Computed values

## tetragonal ordered Cs0.5K0.5CaSb in No. 99, on the lattice of CsKCa2Bi2
hybrid DFT (HSE06) results
calculated smallest direct gap: 2.054 eV
median energy of the optical transitions: 4.025 eV